DFT results

- amorphous Al₂O₃ with 7.2 OH/nm², reaction [C6H6N]* + Mo(C6H6)2 → [C6H6N]Mo(C6H6)* + C6H6 at a full inhibitor layer of aniline (bound by aniline + OH* → C6H6N* + H2O; 4.5 per nm²), less one molecule per cell,, in-plane cell area 1.11 nm², pressure of the gas 10 Pa: transition-state theory on r2SCAN+rVV10 (remark: not checked against measurements; a structure isn't fully relaxed; from a constrained structure, not a true saddle; one patch of a glass that a learned potential made; the slab has a lower form; the true top may be higher; with estimated vibrations) log10 of the reaction probability at 250 °C -22.1
- amorphous In₂O₃ (a-In₂O₃), O atom (bonded to 4 In; 3.65 Å from the defect) (the lower in coupling of 2 such) at an O vacancy (charge +2; the missing O was bonded to 3 In; nearest metals In at 2.2 Å, In at 2.6 Å, In at 2.7 Å, In at 3.4 Å and In at 3.7 Å): DFT (r2SCAN) (remark: such values missed their lab check; a learned potential made the glass; includes a lasting rearrangement of the glass) C_Q(¹⁷O) -2.54 MHz, asymmetry parameter of the nuclear quadrupole interaction 0.81
- bare (110) face of molybdenum, Mo(CO)6 adsorbed on a full inhibitor layer of benzotriazole (bound by benzotriazole → C6H5N3*; 2.0 per nm²), in-plane cell area 1.54 nm², pressure of the gas 10 Pa: transition-state theory on optB88-vdW//r2SCAN+rVV10 (remark: not checked against measurements; with estimated vibrations) common logarithm of the fraction of sites occupied by the intact molecule at equilibrium at 250 °C, disregarding reactions -6.6
- amorphous InGaZnO₄ (a-InGaZnO₄), Ga atom (bonded to 5 O; 3.93 Å from the defect) at an O vacancy (charge +2; the missing O was bonded to 1 Ga and 3 Zn; nearest metals Zn at 2.1 Å, Zn at 2.6 Å, Zn at 2.7 Å, Ga at 2.9 Å and In at 3.5 Å): LAK on r2SCAN geometries (remark: such values missed their lab check; a learned potential made the glass) ⁷¹Ga quadrupole coupling C_Q (eQV_zz/h) -13.9 MHz
- a-SiO₂ (4.1 F/nm²), Cl atom (bonded to Hf; one of 4 alike) of intact adsorbed HfCl4, adsorbate coverage of 0.69 per nm²: r2SCAN ΔSCF on r2SCAN+rVV10 geometries (remark: its lab check passed, but had no case like this; one small patch, and a learned potential made the glass; the surface is metastable, as it has a lower form) Cl 2p3/2 BE (vs. E_vac of the adsorbate-free surface, one-point calibration to experiment) 205.39 eV
- Ni(tmeda)Cl adsorbed on Ni-terminated δ-Ni2Si(100) (axes b < a < c), tmeda: tetramethylethylenediamine: rev-vdW-DF2 (remark: some starts fell apart, so it may be short-lived) d_min(Ni–Si), adsorbate Ni to surface Si 2.29 Å, shortest Ni-Ni bond length at the adsorbate/surface interface 2.50 Å, d_min(N–Ni), adsorbate N to surface Ni 2.08 Å, d_min(Cl–Ni), adsorbate Cl to surface Ni 2.35 Å, Ni–N bond distance in the adsorbate 2.20 Å, longest intra-adsorbate C-N bond length 1.50 Å
- HCO adsorbed on Ru(10-15) precovered with 0.6 cymene per nm², 1.69 nm² cell, cymene: p-cymene: RPBE//rev-vdW-DF2 (remark: the same calculation in rev-vdW-DF2 missed its lab check on clean surfaces; the search may have missed a lower arrangement of the layer; the clean surface's cell may differ in width) adsorption energy difference from the bare surface (positive if weaker) -0.04 eV
- amorphous InGaO_x (In/Ga = 1/1), O atom (bonded to 3 Ga; 2.81 Å from the defect) at interstitial H (charge -1; as a hydroxyl; nearest metals Ga at 2.5 Å, In at 2.7 Å, Ga at 2.8 Å, In at 3.1 Å and Ga at 3.3 Å): LAK on r2SCAN geometries (remark: such values missed their lab check; a learned potential made the glass; it may ionize in a larger cell; metals trap two of the electrons, and in HSE06 such forms are almost never as stable as charge +1; includes a lasting rearrangement of the glass) C_Q(¹⁷O) 6.17 MHz
- fluorinated monoclinic HfO2(001), with 7.6 bridging F per nm², recoil ejection of Hf from the surface, kick along the outward normal to the Hf atom, which has 4 Hf-O and 2 Hf-F bonds to the surface and lies 1.13 Å below the highest atom, 1.06 nm² cell at 0 K, one trajectory after a recoil of 17.35 eV: r2SCAN molecular dynamics (remark: may be off, as the trajectory didn't conserve energy well) outward z-displacement of Hf at time 13.72 fs 0.58 Å, outward z-displacement of Hf at time 25.44 fs 1.02 Å, outward z-displacement of Hf at time 41.09 fs 1.55 Å, outward z-displacement of Hf at time 58.63 fs 2.08 Å, outward z-displacement of Hf at time 76.63 fs 2.53 Å, outward z-displacement of Hf at time 103.55 fs 3.03 Å
- gas-phase reaction Ti(OEt)4 + NH3 → Ti(NH2)(OEt)3 + EtOH: ωB97M-V//PBE0-D3(BJ) (remark: not checked against measurements) ΔH_298K for the reaction 67.5 kJ/mol, Gibbs free energy of reaction at 298 K and 1 bar 60 kJ/mol, Gibbs free energy of reaction at 500 K and 1 bar 51 kJ/mol, Gibbs free energy of reaction at 700 K and 1 bar 41 kJ/mol
- ZnO (space group P63mc) doped with 1.2×10²¹ cm⁻³ F (2.78% of the O sublattice), neutral impurities periodically arranged on sites of 3m symmetry, cell dimensions from r2SCAN for the undoped crystal: DFT (r2SCAN) (remark: not checked against measurements) mean NN distance d_NN of F 2.160 Å, shortest bond length around F 2.153 Å, largest distance from F to a nearest neighbor 2.182 Å, F off-centering distance 0.00 Å, mean NN distance d_NN of the replaced atom (undoped host) 1.973 Å
- zinc-blende GaSb, As(Sb) center, atoms exchanged with reservoirs of the pure elements: r2SCAN+rVV10 with HSE06 band edges (remark: an unsure finite-size correction; not checked against measurements) formation energy with the Fermi level at midgap -0.27 eV, defect charge state q (E_F at midgap) 0.00 e
- 4H-SiC, As(C) center, 4H polytype, C(h) site, q = +1, no phonon-carrier scattering, directionally averaged: PBEsol (partly with r2SCAN force constants) + T-matrix and Boltzmann transport (remark: the same calculation in r2SCAN missed its lab check on dopants that give free carriers; the defect's scattering is probably a little low) critical defect density n_c for a 10% loss of lattice thermal conductivity (LTC) at room temperature 2e+18 per cm³, critical defect density n_c for a 50% loss of lattice thermal conductivity (LTC) at room temperature 5.3e+19 per cm³
- zinc-blende GaP (F4̄3m, #216), P(Ga) center, charge 0, atom: P with 3 P at 2.22 Å, part of the defect: r2SCAN ΔSCF (remark: such values missed their lab check, which had only other elements) P 2p XPS chemical shift relative to the defect-free host 1.30 eV, P 2p initial-state CLS vs. defect-free bulk 1.31 eV, core-hole screening component of the phosphorus 2p XPS chemical shift vs. the defect-free crystal -0.01 eV
- interstitial O at the asymmetric 35.4° grain boundary (1 -4 1)/(-11 -4 5) (Σ27) in fcc Rh, site ranked 75 of 146 from the most stable by a learned potential, 1.09 solute atoms per nm²: DFT (PBEsol) (remark: not checked against measurements) ΔE_seg (reference: solute at its most stable site in bulk Rh, negative = favourable) -0.86 eV
- the reaction CH3CH* → CH2CH* + H* on Si-terminated Mo5Si3(110): optB88-vdW//rev-vdW-DF2 (remark: the same calculation in rev-vdW-DF2 missed its lab check) E_a from the adsorbed reactant 0.97 eV